Calculated properties

ordered Ga2Se2.5S0.5 [Cm, no. 8] / rVV10 (remark: doubtful: the gap is so narrow that the bands may be inverted) / harmonic mean of the directional hole effective masses: 0.578 m_e
Cs4AuHCl2 [P2/m] / optB86b-vdW (remark: doubtful) / harmonic mean of the directional hole effective masses: 4.202 m_e
AlAuS2 [Pccm, no. 49] / rVV10 / harmonic mean of the directional hole effective masses: 0.325 m_e / Hill-averaged shear modulus GH: 16.82 GPa / VRH Young's modulus: 42.40 GPa / Poisson's ratio (Hill): 0.260
CdPbSSe [P6_3mc, no. 186] / AM05 / harmonic mean of the directional hole effective masses: 0.801 m_e
Ba4SbTe2Cl [I4/mmm] / r2SCAN / harmonic mean of the directional hole effective masses: 0.411 m_e
AsGa3S3Sb2Zn3 [Cm, no. 8] / r2SCAN / harmonic mean of the directional hole effective masses: 0.169 m_e / maximum phonon frequency at Γ (simulation cell): 311.1 cm-1 / mixing energy relative to ZnGaAsS and ZnGaSbS in the R3m structure: 2.988 meV per atom
ClI5In2Pb [P1, no. 1] / r2SCAN (remark: doubtful) / harmonic mean of the directional hole effective masses: 1.854 m_e
As4CaPb2Zn [I-4, no. 82] / AK13 / harmonic mean of the directional hole effective masses: 0.300 m_e
Ba2Li3P3Sr [R32, no. 155] / GAM / harmonic mean of the directional hole effective masses: 0.200 m_e / Hill-averaged shear modulus GH: 21.92 GPa / VRH Young's modulus: 54.26 GPa / maximum phonon frequency at Γ (simulation cell): 351.5 cm-1 / Poisson's ratio (Hill): 0.238 / aggregate compressional wave velocity VP: 4.262 km/s
AlHfIrMg [F-43m, no. 216] / r2SCAN / harmonic mean of the directional hole effective masses: 0.613 m_e
AuNa3Se2 [R-3c, no. 167] / PBEsol / harmonic mean of the directional hole effective masses: 0.973 m_e / Hill-averaged shear modulus GH: 11.88 GPa / VRH Young's modulus: 30.86 GPa / C11: 36.44 GPa / C12: 17.56 GPa
BaPbCdO2Cl2 [Cm] / mBJ / harmonic mean of the directional hole effective masses: 2.646 m_e
BrCa2CuO2 [R-3m, no. 166] / MGGAC / harmonic mean of the directional hole effective masses: 3.583 m_e
NaInGeO4 [I-4] / PBEsol (remark: doubtful) / harmonic mean of the directional hole effective masses: 5.147 m_e
HgS4Te2Zn5 [Cm, no. 8] / PBEsol (remark: doubtful) / harmonic mean of the directional hole effective masses: 0.263 m_e
AsCd2Ge2P3 [C2, no. 5] / r2SCAN / harmonic mean of the directional hole effective masses: 0.157 m_e / maximum phonon frequency at Γ (simulation cell): 374.3 cm-1 / mixing energy relative to CdGeP2 and CdGeAs2 in the I-42d structure: 2.987 meV per atom
Al2CaS4 [Cccm, no. 66] / r2SCAN (remark: doubtful) / harmonic mean of the directional hole effective masses: 0.795 m_e
Li2GeI4 [C2/m] / PBEsol+D3 (remark: doubtful) / harmonic mean of the directional hole effective masses: 0.710 m_e
Cu3GaO6Sc2 [C2/m, no. 12] / vdW-DF-C09 (remark: doubtful) / harmonic mean of the directional hole effective masses: 3.324 m_e
HI2La [P6_3/mmc, no. 194] / rVV10 / harmonic mean of the directional hole effective masses: 5.923 m_e / Hill-averaged shear modulus GH: 15.75 GPa / VRH Young's modulus: 39.43 GPa / C11: 68.68 GPa / C12: 18.47 GPa
HfLuNbO6 [P-31c, no. 163] / r2SCAN (remark: doubtful: two programs disagree under PBEsol) / harmonic mean of the directional hole effective masses: 1.252 m_e
LuLi2GaS4 [I-4] / MVS / harmonic mean of the directional hole effective masses: 2.981 m_e
AuNaS2 [P4/mbm, no. 127] / r2SCAN / harmonic mean of the directional hole effective masses: 0.964 m_e
Al2InLi3Te6 [I-4, no. 82] / PBEsol / harmonic mean of the directional hole effective masses: 0.423 m_e / Hill-averaged shear modulus GH: 11.71 GPa / VRH Young's modulus: 30.89 GPa / C11: 38.58 GPa / C12: 20.05 GPa